DFT results

* HfTi2TaN4 in P3m1: MS1 density of states within about 0.4 eV of the Fermi energy 0.356 states/eV per atom
* ZnMgO2 in P-4m2, neutral vacancy on the Mg sublattice (V_Mg), periodic cell with 32 atoms: r²SCAN mean radial shift ⟨Δr⟩ of the defect's first neighbours (negative if inward) 0.340 Å, maximum host-atom displacement Δr_max 0.384 Å
* BiLaO2Se in P21/m, (010) surface, 6.1 Å thin film: HSEsol+SOC calculated minimum direct band gap 2.647 eV
* Mg2Au3Ag3 in Immm, (100) surface, 9.6 Å film: mBEEF (remark: doubtful: it includes the strain energy of another functional's geometry) γ_surf 0.72 J/m²
* Cu2La4O in I4/mmm, neutral vacancy on the La sublattice (V_La) (next to 1 Cu and 1 O), periodic cell with 35 atoms: r²SCAN density of states within about 0.4 eV of the Fermi energy 0.805 states/eV per atom
* SbVO4 in Cmc21: r²SCAN lattice constant a 3.778 Å, b lattice parameter 14.09 Å, length of lattice vector c 5.775 Å, mass density 5.116 g/cm^3, average distance from each atom to its closest neighbor 1.840 Å, average distance between V and its 2 nearest neighbours 1.685 Å; vs lab value: SbVO4 (P42/mnm): density 5980 kg/m³
* TiN3Cl3 in P-1, I substitutional on Cl (I_Cl) (site 2 of 3), 1 out of 12: HSE06+D3(BJ) calculated largest energy gap near the Fermi level 2.853 eV, calculated energy gap between occupied and unoccupied states 2.853 eV
* Ti3SiC, (001) slab, thickness: approx. 12 Å, indexing: ordered cell: PBEsol electron work function 4.03 eV
* Cu8Ag in R-3, (0001) surface, 18.8 Å thin film: BLYP (remark: doubtful: it includes the strain energy of another functional's geometry) γ_surf 1.14 J/m²
* In3ZnPt4Mg4 in P-43m: PBEsol+SOC (remark: doubtful: it includes the strain energy of another functional's geometry) ΔEf -0.50 eV/atom
* Cu2Al3 in P-3m1: MS-B86bl calculated energy band gap 0.00 eV
* AuRuNb6 in Pm-3, Ag substitutional on Ru (Ag_Ru), 1 out of 4: vdW-DF3-opt1 (remark: doubtful: it includes the strain energy of another functional's geometry) ΔE_sub 1.56 eV
* Al5NiRh2Ru2, (110) slab, thickness ~8 Å, Pt replacing the outermost Ru atoms: r²SCAN electron work function 4.95 eV
* CuSc5S8 in F-43m: PBEsol volume per atom 20.5 Å^3/atom
* RuY2LaCa in P4/mmm, neutral vacancy on the Ca sublattice (V_Ca), periodic cell with 30 atoms: PBEsol density of states within about 0.4 eV of the Fermi energy 1.043 states/eV per atom
* SnAg4Au, (010) slab, slab thickness of about 9 Å, indexed in the ordered cell, Sn atoms nearest the surface replaced with Sb: HSEsol electron work function 4.48 eV
* cubic perovskite CuKF3, neutral interstitial H atom (H_i), periodic cell with 40 atoms: LDA density of states within about 0.4 eV of the Fermi energy 0.333 states/eV per atom
* V4Co3CaO12 in Im-3, neutral Co-on-vanadium antisite defect (Co_V), periodic cell with 40 atoms: PBEsol density of states within about 0.4 eV of the Fermi energy 0.798 states/eV per atom, spin polarisation near the Fermi level -29.94 %, net spin magnetisation per cell 13.24 μ_B, maximum atom-resolved spin moment 1.234 μ_B
* ZrHfSr2O6 in I4/m: PBEsol (remark: doubtful: the cell and its end members may not have kept one structure) mixing enthalpy with respect to I4/mcm SrHfO3 and I4/mcm SrZrO3 0.159 meV atom⁻¹
* Mg2AlGa3Te8 in C2: r²SCAN calculated energy band gap 1.85 eV
* AuPt6W in P4/mmm, Cu substitutional on Au (Cu_Au), 1 out of 4: PBEsol ΔE_sub -0.38 eV
* SnFeMnTa in F-43m, (110) surface, 12.9 Å thin film: r²SCAN magnetic moment 1.18 μ_B/atom
* Ru6Ti5As in Immm: PBEsol volume per atom 14.0 Å^3/atom
* SnVHfS6 in Cm: rVV10 maximum atom-resolved spin moment 0.971 μ_B